Calculated properties

SCAN predicts that Fe2Ni2PdPt3 (Pmm2, #25) has a DOS near E_F (about ±0.2 eV) of 0.591 states/eV per atom, a spin polarization ratio near the Fermi energy of -42.11 % and a largest on-site spin moment of 3.431 Bohr magnetons.
MS2 gives CHfN4Zr4 (Imm2, #44) (under +2.25% shear between [100] and [001]) a DOS near E_F (about ±0.2 eV) of 0.303 states/eV per atom.
PBEsol gives LiNb (Pmma, #51) a DOS near E_F (about ±0.2 eV) of 0.840 states/eV per atom and an average electron speed at the Fermi level of 3.874 10⁵ m/s.
RPBE gives V2F (Fmmm) (on the lattice of Ta2F) a DOS near E_F (about ±0.2 eV) of 1.139 states/eV per atom and an average electron speed at the Fermi level of 2.381 10⁵ m/s.